1. HfScAs (No. 25): r²SCAN average DOS within approximately ±0.4 eV of the Fermi level 0.662 states/eV per atom
2. AgCu2SnSe4 (No. 121), substitutional Mn on the Sn site, on 1 of 4 sublattice sites: optPBE-vdW average DOS within approximately ±0.4 eV of the Fermi level 0.557 states/eV per atom, spin polarisation near the Fermi level 6.83 %, net magnetic moment of the simulation cell (spin only) 2.454 Bohr magnetons, largest single-site spin moment (m_max) 3.397 Bohr magnetons
3. Sc4GeS2 (P21/m), neutral Sc vacancy (next to 2 Ge, 3 S and 1 Sc), 28-atom cell: r²SCAN average DOS within approximately ±0.4 eV of the Fermi level 0.585 states/eV per atom
4. MoIr2Rh (No. 63), substitutional Mn on the Rh site, on 1 of 8 sublattice sites: HSE06 average DOS within approximately ±0.4 eV of the Fermi level 0.485 states/eV per atom
5. Ti4O5 (No. 87), substitutional Sn on the Ti site, on 1 of 16 sublattice sites: HSE06 (remark: doubtful: the cell isn't fully relaxed) average DOS within approximately ±0.4 eV of the Fermi level 0.232 states/eV per atom
6. V2W2CN3 (Fmm2): r²SCAN average DOS within approximately ±0.4 eV of the Fermi level 0.294 states/eV per atom
7. IrNi2InB (No. 10), substitutional P on the B site, on 1 of 6 sublattice sites: GGA-PBEsol average DOS within approximately ±0.4 eV of the Fermi level 0.472 states/eV per atom
8. Lu5Sn3O (No. 69), substitutional P on the O site, on 1 of 4 sublattice sites: rev-vdW-DF2 average DOS within approximately ±0.4 eV of the Fermi level 0.611 states/eV per atom
9. RuPt (No. 123), neutral missing Pt atom, supercell of 32 atoms: r²SCAN average DOS within approximately ±0.4 eV of the Fermi level 1.310 states/eV per atom
10. La2Ni2SbP (No. 187), substitutional Cu on the Ni site (next to 3 Sb), on 1 of 8 sublattice sites: r²SCAN average DOS within approximately ±0.4 eV of the Fermi level 0.559 states/eV per atom
11. ZrNbTi6Si8 (No. 10), neutral missing Ti atom (site 3 of 4), supercell of 32 atoms: r2SCAN+SOC average DOS within approximately ±0.4 eV of the Fermi level 0.559 states/eV per atom
12. LaZnC (No. 12), substitutional Ni on the Zn site, on 1 of 8 sublattice sites: optB88-vdW average DOS within approximately ±0.4 eV of the Fermi level 0.705 states/eV per atom
13. Ag12CuIn3 (No. 123): GAM (remark: doubtful) average DOS within approximately ±0.4 eV of the Fermi level 0.308 states/eV per atom
14. MnGa (No. 166): GGA-PBEsol average DOS within approximately ±0.4 eV of the Fermi level 0.914 states/eV per atom, spin polarisation near the Fermi level 23.15 %, largest single-site spin moment (m_max) 1.990 Bohr magnetons
15. Fe4Co2SnSi (No. 115), substitutional Ge on the Sn site, 25% Ge doping: GGA-PBEsol average DOS within approximately ±0.4 eV of the Fermi level 0.695 states/eV per atom, spin polarisation near the Fermi level -9.60 %, net magnetic moment of the simulation cell (spin only) 39.97 Bohr magnetons, largest single-site spin moment (m_max) 2.741 Bohr magnetons
16. Ta14WMo (No. 123): r2SCAN+SOC average DOS within approximately ±0.4 eV of the Fermi level 1.183 states/eV per atom
17. Y2Cu2GeSn (No. 156), neutral missing Sn atom, supercell of 24 atoms: LDA average DOS within approximately ±0.4 eV of the Fermi level 0.391 states/eV per atom
18. ScGeSe (No. 129), substitutional Y on the Sc site, 12.5% Y doping: GGA-PBEsol (remark: doubtful) average DOS within approximately ±0.4 eV of the Fermi level 0.391 states/eV per atom
19. TiTa3Mo4 (No. 123): HSE06 average DOS within approximately ±0.4 eV of the Fermi level 0.871 states/eV per atom
20. HfCrAlC (No. 187), neutral missing Hf atom, supercell of 32 atoms: mBEEF average DOS within approximately ±0.4 eV of the Fermi level 0.446 states/eV per atom, spin polarisation near the Fermi level 2.80 %, net magnetic moment of the simulation cell (spin only) 14.8 Bohr magnetons, largest single-site spin moment (m_max) 2.388 Bohr magnetons
21. AuInSb (No. 216), neutral In-on-Au antisite, supercell of 48 atoms: HSE06 average DOS within approximately ±0.4 eV of the Fermi level 0.461 states/eV per atom
22. Ca2TaPt3Ge4 (No. 21), substitutional Sb on the Ge site (site 3 of 3), on 1 of 12 sublattice sites: vdW-DF3-opt2 average DOS within approximately ±0.4 eV of the Fermi level 0.440 states/eV per atom
23. Ru6GaGe (No. 187): HISS (remark: doubtful: the average over energy may be far from the value at the Fermi level itself, and can even change the other way) average DOS within approximately ±0.4 eV of the Fermi level 0.851 states/eV per atom
24. Mg2Sc6O (Fm-3m), Ni substituting for Mg, 1 in 8: LDA average DOS within approximately ±0.4 eV of the Fermi level 1.161 states/eV per atom
25. CaZn4Si3 (P4/mmm), neutral Zn-on-Si antisite (5-fold site), 32-atom cell: LDA average DOS within approximately ±0.4 eV of the Fermi level 0.226 states/eV per atom
26. Nb2AlC MAX phase (No. 194), substitutional Fe on the Al site, 25% Fe doping: r²SCAN average DOS within approximately ±0.4 eV of the Fermi level 0.404 states/eV per atom, spin polarisation near the Fermi level -6.41 %, net magnetic moment of the simulation cell (spin only) 1.708 Bohr magnetons, largest single-site spin moment (m_max) 2.551 Bohr magnetons
27. Ag4Al5 (No. 12), substitutional Mg on the Ag site (next to 5 Ag and 7 Al), on 1 of 12 sublattice sites: OFR2 average DOS within approximately ±0.4 eV of the Fermi level 0.332 states/eV per atom
28. Pd2InO4 (I41/a), neutral Pd vacancy, 28-atom cell: r2SCAN+SOC average DOS within approximately ±0.4 eV of the Fermi level 0.593 states/eV per atom
29. TaNbW14 (Cmmm), neutral Ta-on-W antisite (site 2 of 6), 32-atom cell: r2SCAN+SOC average DOS within approximately ±0.4 eV of the Fermi level 0.347 states/eV per atom
30. Fe15Co (No. 221): r2SCAN+rVV10 average DOS within approximately ±0.4 eV of the Fermi level 0.705 states/eV per atom, spin polarisation near the Fermi level -60.19 %, largest single-site spin moment (m_max) 2.807 Bohr magnetons
31. Y2RuIr3Ga4 (No. 115), neutral missing Ga atom (site 2 of 3), supercell of 30 atoms: HSE06 average DOS within approximately ±0.4 eV of the Fermi level 0.400 states/eV per atom
32. Hf2Nb2WC5 (No. 160), substitutional B on the C site (next to 3 Hf and 3 W), on 1 of 20 sublattice sites: r²SCAN average DOS within approximately ±0.4 eV of the Fermi level 0.267 states/eV per atom